We ran r²SCAN, against HSE06's band edges on Na on Mg's site in LiMg15Al2Te18 (space group P-1) and found that its donor level below the CBM is 1.05 eV, its depth of the defect's deepest level from the nearer band edge is 1.05 eV and its acceptor CTL w.r.t. VBM is 1.34 eV. We ran r²SCAN, against HSE06's band edges on interstitial Na in Si4O7 (space group C2/c) and found that its donor level below the CBM is 1.52 eV and its depth of the defect's deepest level from the nearer band edge is 1.52 eV. We ran r²SCAN+rVV10, against HSE06's band edges on the hydrogen interstitial in ordered Ga₀.₂Al₀.₈Sb (space group Cmc2₁) and found that its donor level below the CBM is 1.07 eV, its acceptor CTL w.r.t. VBM is 0.37 eV, its depth of the defect's deepest level from the nearer band edge is 0.37 eV and its formation energy of H_i⁺ at the VBM is 1.57 eV. We ran r²SCAN+rVV10, against HSE06's band edges on the hydrogen interstitial in kesterite Cu₂CdGeS₄ and found that its donor level below the CBM is 0.49 eV, its acceptor CTL w.r.t. VBM is 1.18 eV, its depth of the defect's deepest level from the nearer band edge is 0.49 eV and its formation energy of H_i⁺ at the VBM is 0.85 eV. We ran r²SCAN, against HSE06's band edges on the hydrogen interstitial in Cu₃AuP₄N₈ (space group P4̄) and found that its donor level below the CBM is 0.90 eV, its acceptor CTL w.r.t. VBM is 2.12 eV, its depth of the defect's deepest level from the nearer band edge is 0.90 eV and its H⁺ interstitial formation energy at the top of the valence band (chemical potential from H₂ gas) is 0.35 eV. We ran r²SCAN, against HSE06's band edges on interstitial Cl in MgAl2SiN4 (space group Pc) and found that its donor level below the CBM is 2.58 eV, its acceptor CTL w.r.t. VBM is 3.33 eV and its depth of the defect's deepest level from the nearer band edge is 2.58 eV. When the silver interstitial in SrLaAlHfO₆ (space group R3) is calculated with r²SCAN, against HSE06's band edges, the donor level below the CBM is 1.74 eV, the acceptor CTL w.r.t. VBM is 4.37 eV and the depth of the defect's deepest level from the nearer band edge is 1.74 eV. We ran r²SCAN, against HSE06's band edges on nickel incorporated on the copper sublattice in Cu₃TaSeS₃ (space group R3m) and found that its donor level below the CBM is 2.30 eV, its dopant acceptor ionisation energy from the valence-band edge is 1.61 eV and its depth of the defect's deepest level from the nearer band edge is 1.15 eV. When nitrogen incorporated on the oxygen sublattice in SiOS₃ (space group P3₁) is calculated with r²SCAN+rVV10, against HSE06's band edges (remark: relaxed again to a volume 9% smaller than its try's), the donor level below the CBM is 3.32 eV, the acceptor CTL w.r.t. VBM is 1.31 eV, the depth of the defect's deepest level from the nearer band edge is 1.31 eV, the peak emission energy Eem of the defect is 1.73 eV and the classical capture barrier is 1.26 eV. When nickel incorporated on the copper sublattice in sulvanite-type Cu₃TaS₄ (space group P4̄3m) is calculated with r²SCAN, against HSE06's band edges, the donor level below the CBM is 2.40 eV, the dopant acceptor ionisation energy from the valence-band edge is 1.71 eV and the depth of the defect's deepest level from the nearer band edge is 1.21 eV. When selenium incorporated on the bromine sublattice in RbCdBr₃ (rubidium cadmium bromide) (space group Pnma) is calculated with r²SCAN+rVV10, against HSE06's band edges, the donor level below the CBM is 3.01 eV, the dopant acceptor ionisation energy from the valence-band edge is 1.53 eV and the depth of the defect's deepest level from the nearer band edge is 1.53 eV. We ran r²SCAN, against HSE06's band edges on a selenium vacancy defect in Na₃Y₄AgSe₆S₂ (space group R3̄m) and found that its donor level below the CBM is 1.46 eV and its depth of the defect's deepest level from the nearer band edge is 1.22 eV.